First-principles data

Calculations on Ho14Si4As13 [R-3m] (no spin) with r²SCAN yield an atomic volume of 23.3 Å³ per atom.

Calculations on YSc₂Si₂ [I4/mmm] (elements: metals) with r²SCAN yield a formation energy of the most stable exchange antisite pair of 1.49 eV.

With PBEsol, we obtain for a dilute Cu dopant in RhIr₄ [I4/m] an enthalpy of dissolution per Cu atom of 0.48 eV, a Cu dissolution enthalpy under solute-saturated conditions of 0.48 eV, a Cu impurity relaxation volume Ω_rel of -1.5 Å3 and a heat of solution at saturation minus that from the element of 0.00 eV.

Calculations on Co₂Be₃Si [P4mm] with r²SCAN yield a modulus of rigidity (G) of 122 GPa and a modulus of elasticity of 301 GPa.

Calculations on MnZn₅In₁₁AlSn₆Sb₂₄ [P1] with r²SCAN yield a bulk modulus K of 46 GPa.

Calculations on titanium niobium oxide [P1̄] with r²SCAN yield a ρ of 4.30 g/cm³, an energy above the lowest-energy combination of other phases of 6 meV atom⁻¹ and an E_coh of 6.76 eV/atom. Measurements on TiNb2O7 (monoclinic, C2/m) find a density of 4.34 g/cm³.

Calculations on LuAuO₂ [R3̄m] with r²SCAN yield a theoretical bandgap of 2.73 eV.

With r²SCAN, we obtain for Pt₃InSn₅ [C2/m] a magnetic moment of 0.00 μB/atom.